Within DFT-r2SCAN, an H on metal at an O vacancy holding one H (charge -1; with two electrons trapped on metals) in low-density non-crystalline InGaZnO4 (mass density 5.24 g/cm³) (remark: such values missed their lab check, which had only other elements; a learned potential made the glass; some sites may ionize in a larger cell; some sites include a lasting rearrangement of the glass; most sites are probably less stable than at charge +1) is found to have a mean magnitude of the nuclear quadrupole coupling constant C_Q of ²H over the 7 sites bonded to 1 In and 1 Zn of 0.060 MHz and a mean ²H abs(C_Q), 3 sites bonded to 2 Zn of 0.068 MHz.
An H on metal at an O vacancy holding one H (charge -1; with two electrons trapped on metals) in amorphous In-Zn oxide (In:Zn = 2:1) was studied in DFT-r2SCAN (remark: such values missed their lab check, which had only other elements; a learned potential made the glass; most sites may ionize in a larger cell; some sites aren't minima in HSE06; some sites include a lasting rearrangement of the glass; most sites are probably less stable than at charge +1), where its arithmetic mean of the ²H C_Q magnitudes at 22 sites equals 0.048 MHz, its smallest absolute ²H quadrupole coupling constant C_Q among 22 sites equals 0.026 MHz, its ²H quadrupole coupling e²qQ/h (C_Q), largest magnitude among 22 sites equals 0.077 MHz, its site-to-site variation in the absolute ²H quadrupole coupling constant C_Q (1σ, 22 sites) equals 0.013 MHz, its mean ²H abs(C_Q), 11 sites bonded to 2 In equals 0.051 MHz and its mean magnitude of the nuclear quadrupole coupling constant C_Q of ²H over the 5 sites bonded to 1 In and 1 Zn equals 0.043 MHz.
Within HSE06 on r2SCAN geometries, an H on metal at interstitial H (charge -1) in amorphous multicomponent oxide with In, Ga and Zn cations in a mole ratio of 2:1:1 (remark: such values missed their lab check, which had only other elements; a learned potential made the glass; some sites aren't minima in HSE06; some sites include a lasting rearrangement of the glass; most sites probably have a lower form) is found to have an arithmetic mean of the ²H C_Q magnitudes at 32 sites of 0.061 MHz, a smallest absolute ²H quadrupole coupling constant C_Q among 32 sites of 0.032 MHz, a ²H quadrupole coupling e²qQ/h (C_Q), largest magnitude among 32 sites of 0.084 MHz, a site-to-site variation in the absolute ²H quadrupole coupling constant C_Q (1σ, 32 sites) of 0.015 MHz, a mean ²H abs(C_Q), 4 sites bonded to 1 In of 0.057 MHz and a mean ²H abs(C_Q), 7 sites bonded to 2 In of 0.062 MHz.
A hydroxyl's H at an O vacancy holding two H (charge +2) in amorphous In-Ga oxide (In:Ga = 2:1) was studied in LAK on r2SCAN geometries (remark: such values missed their lab check, which had only other elements; a learned potential made the glass; some sites include a lasting rearrangement of the glass), where its arithmetic mean of the ²H C_Q magnitudes at 8 sites equals 0.211 MHz, its smallest absolute ²H quadrupole coupling constant C_Q among 8 sites equals 0.138 MHz, its ²H quadrupole coupling e²qQ/h (C_Q), largest magnitude among 8 sites equals 0.303 MHz and its site-to-site variation in the absolute ²H quadrupole coupling constant C_Q (1σ, 8 sites) equals 0.064 MHz.
An H on metal at an O vacancy holding one H (charge +1) in amorphous In-Ga oxide (In:Ga = 1:1) was studied in LAK on r2SCAN geometries (remark: such values missed their lab check, which had only other elements; a learned potential made the glass; some sites aren't minima in HSE06; some sites include a lasting rearrangement of the glass), where its mean magnitude of the nuclear quadrupole coupling constant C_Q of ²H over the 14 sites bonded to 1 In and 1 Ga equals 0.073 MHz.
A hydroxyl's H at interstitial H (charge +1) in amorphous multicomponent oxide with In, Ga and Zn cations in a mole ratio of 10:1:1 was studied in LAK on r2SCAN geometries (remark: such values missed their lab check, which had only other elements; a learned potential made the glass; some sites aren't minima in HSE06; some sites include a lasting rearrangement of the glass), where its arithmetic mean of the ²H C_Q magnitudes at 28 sites equals 0.236 MHz, its smallest absolute ²H quadrupole coupling constant C_Q among 28 sites equals 0.107 MHz, its ²H quadrupole coupling e²qQ/h (C_Q), largest magnitude among 28 sites equals 0.301 MHz, its site-to-site variation in the absolute ²H quadrupole coupling constant C_Q (1σ, 28 sites) equals 0.052 MHz, its mean absolute value of C_Q(H-2) over the 6 sites where its O neighbour is bonded to 2 In equals 0.264 MHz and its magnitude of the ²H NQCC C_Q, 7-site average for O–H groups bound through O to 2 In and 1 Zn equals 0.233 MHz.
Within DFT-r2SCAN, a hydroxyl's H at interstitial H (charge -1; with two electrons trapped on metals) in amorphous In-Ga-Zn oxide (In:Ga:Zn = 1:4:1) (remark: such values missed their lab check, which had only other elements; a learned potential made the glass; some sites may ionize in a larger cell; some sites aren't minima in HSE06; most sites include a lasting rearrangement of the glass; most sites are probably less stable than at charge +1) is found to have a magnitude of the ²H NQCC C_Q, 4-site average for O–H groups bound through O to 1 In and 2 Ga of 0.223 MHz and a size of the quadrupole coupling C_Q of ²H (mean over the 4 sites where its O is bonded to 1 In, 1 Ga and 1 Zn) of 0.268 MHz.
Within DFT-r2SCAN, a hydroxyl's H at interstitial H (charge -1; with two electrons trapped on metals) in non-crystalline In-Zn oxide of metal composition In:Zn = 1:5 (remark: such values missed their lab check, which had only other elements; a learned potential made the glass; most sites may ionize in a larger cell; some sites include a lasting rearrangement of the glass; most sites are probably less stable than at charge +1) is found to have a mean absolute value of C_Q(H-2) over the 11 sites where its O neighbour is bonded to 3 Zn of 0.229 MHz.